According to PBEsol at r2SCAN's lattice, substitutional Be on the Ga site paired with substitutional S on the N site in GaN (charge state 0, Cs symmetry) has an average Be–N bond length over 3 bonds to the defect Be of 1.758 angstrom.